DFT results

Formula & Space group & System & Functional & Remark & Result \\
\hline
a-InGaZnO$_{4}$ (low density, 5.24 g/cc) & - & Ga atom (bonded to 3 O and 1 H; to 4 O without the defect; 1.80 Å from the defect) at an O vacancy holding one H (charge +1; as H on metal; the missing O was bonded to 2 Ga and 1 Zn; nearest metals Ga at 1.8 Å, Ga at 1.9 Å, Zn at 2.6 Å, Zn at 3.0 Å and Zn at 3.2 Å) & r2SCAN & such values missed their lab check; a learned potential made the glass & ⁷¹Ga quadrupolar coupling constant C_Q 34.1 MHz; asymmetry parameter of the nuclear quadrupole interaction 0.41 \\
GaN & F-43m & slip by 1/2[1-10] on (111), in the shuffle set & HSE06 on r2SCAN geometries & not checked against measurements & unstable stacking-fault energy, relaxed only along the normal 2586 mJ/m² \\
siloxane-bridged (0001) surface of α-quartz SiO$_{2}$, initially bare, after substitution of 2 Cl for each of 3.5 O atoms per nm² & - & reaction O(surface) + 2 HCl(g) → 2 Cl(surface) + H2O(g), simulation cell with a 1.44 nm² cross-section parallel to the surface & r2SCAN+rVV10 & not checked against measurements; a rebuilt layer, which a real surface needn't reach & coverage-averaged reaction energy, 0 → this coverage 0.10 eV; average ΔE of reaction over the coverage range from 2.8 per nm² to the present coverage -0.33 eV \\
reaction TaCp(CO)4(g) + 3 AlH3(N(CH3)3)(g) → Al3Ta(s) + CpH(g) + 3 N(CH3)3(g) + 4 CO(g) + 4 H2(g) & - & - & CCSD(T) with measured sublimation enthalpies and rev-vdW-DF2's formation energy of the solid & - & reaction enthalpy at 298 K 1.49 eV \\